DFT results

crystal, symmetry, system, functional, remark, ΔEf [eV]
Ti4Ge3Si5, C2, "neutral Ti vacancy (site 2 of 3), 36-atom cell, from the pure elements", r2SCAN, -, 3.7
AlB2-type TiB2, P6/mmm, "neutral interstitial O atom (O_{i}), 24-atom cell, Ti-rich", MACE-MPA-0 (machine-learned potential), -, 1.8
Rh6PbGe, P-6m2, "neutral missing Rh atom (VRh) (site 1 of 2), 24-atom cell, from the pure elements", PBE, -, 0.8
In5P4Sb, Cm, "neutral missing P atom (VP) (site 1 of 4), 30-atom cell, from the pure elements", PET-OMat-S (machine-learned potential), -, 2.2
Hf3ZrO8, Amm2, "neutral missing O atom (VO) (site 3 of 6), 24-atom cell, from the pure elements", PBEsol, doubtful: it includes the strain energy of another functional's geometry, 6.5
ZrSnTe4, P2/m, "neutral Te-on-Sn antisite, 24-atom cell, from the pure elements", LDA, doubtful: it includes the strain energy of another functional's geometry, 0.6
Hf2GeSiO8, I-4, "neutral O interstitial, 24-atom cell, from the pure elements", PBE, -, 2.5
rhombohedral Sb2Se3, R-3m, "neutral missing Sb atom (VSb), 35-atom cell, Se-rich", SevenNet-l3i5 (machine-learned potential), doubtful: it includes the strain energy of another functional's geometry, 0.1
Ga2AlPAs2, P3m1, "neutral interstitial Cu atom (Cu_{i}), 24-atom cell, from the pure elements", PET-OMat-S (machine-learned potential), -, 1.5
Hg, P6/mmm, "neutral O interstitial, 27-atom cell, from the pure elements", LDA, doubtful: it includes the strain energy of another functional's geometry, -0.3
NbWMo2S8, Pmm2, "neutral missing Mo atom (VMo) (site 1 of 2), 24-atom cell, from the pure elements", MACE-MPA-0 (machine-learned potential), doubtful: it includes the strain energy of another functional's geometry, 4.9
Re2C, P63/mmc, "neutral H interstitial, 24-atom cell, C-rich", r2SCAN+SOC, doubtful: it includes the strain energy of another functional's geometry, 0.7
HfTa2NbC4, C2/m, "neutral missing C atom (VC) (next to 1 Hf, 2 Nb and 3 Ta), 32-atom cell, from the pure elements", BLYP, doubtful: it includes the strain energy of another functional's geometry, 0.7
In2SeS, P-6m2, "neutral interstitial S (S_{i}), 32-atom cell, from the pure elements", PBE+D3(BJ), -, 1.4
TaMoSe4, Cm, "neutral missing Se atom (VSe) (site 1 of 4), 36-atom cell, from the pure elements", rVV10, -, 2.7
GaAl5P2Sb4, Cm, "neutral interstitial Ga (Ga_{i}), 36-atom cell, from the pure elements", PET-OMat-S+D3(BJ) (machine-learned potential), -, 1.1
TiSiO4, F-43m, "neutral missing O atom (VO), 24-atom cell, from the pure elements", PBE, -, 5.6
orthorhombic LiInSe2, -, "neutral missing In atom (VIn), 32-atom cell, from the pure elements", PBEsol, doubtful: it includes the strain energy of another functional's geometry, 4.1
ZrSi2, Cmcm, "neutral interstitial B atom (B_{i}), 30-atom cell, Si-rich", LAK, doubtful: it includes the strain energy of another functional's geometry, 2.7
SnGeSe4, I-4, "neutral missing Ge atom (VGe), under +0.8% of biaxial strain in the (001) plane, 30-atom cell, from the pure elements", r2SCAN+rVV10, doubtful: it includes the strain energy of another functional's geometry, 2.4
SnSiGe2, R3m, "neutral missing Sn atom (VSn), 28-atom cell, from the pure elements", PBE, -, 1.8
NbS2Cl2, C2/m, "neutral interstitial Nb (Nb_{i}), 30-atom cell, from the pure elements", SevenNet-l3i5 (machine-learned potential), doubtful: it includes the strain energy of another functional's geometry, 0.3
MgZn2S3, P3m1, "neutral interstitial S (S_{i}), 24-atom cell, from the pure elements", PBEsol+D3(BJ), doubtful: it includes the strain energy of another functional's geometry, 1.3
Li2CdGeO4, C222_1, "neutral missing Cd atom (VCd), 32-atom cell, from the pure elements", SCAN, doubtful: it includes the strain energy of another functional's geometry, 5.8
InAl2P3, Pmm2, "neutral missing P atom (VP) (site 4 of 4), 24-atom cell, from the pure elements", SevenNet-l3i5 (machine-learned potential), -, 4.2
VMo3N4, P-3m1, "neutral Mo vacancy (site 1 of 2), 32-atom cell, from the pure elements", RPBE, doubtful: it includes the strain energy of another functional's geometry, 1.0
SnSi5C6, C2, "neutral C on the Si site (CSi) (site 1 of 3), 36-atom cell, from the pure elements", PBEsol, -, 4.0
TiSn3S7Te, R3m, "neutral missing S atom (VS) (site 3 of 3), 24-atom cell, from the pure elements", PET-OMat-S (machine-learned potential), -, 1.0
rutile SnO2, -, "neutral interstitial Li atom (Li_{i}), 24-atom cell, O-rich", PBEsol, -, -0.9
Cd7S5Se2, R3m, "neutral Se on the S site (SeS) (site 1 of 5), 42-atom cell, from the pure elements", LDA, doubtful: it includes the strain energy of another functional's geometry, 0.1
ScInN2, R-3m, "neutral In vacancy, 32-atom cell, from the pure elements", PBE, -, 4.3
cubic Nb3Sn, -, "neutral Sn on the Nb site (SnNb), 32-atom cell, Sn-rich", PBEsol, -, -0.1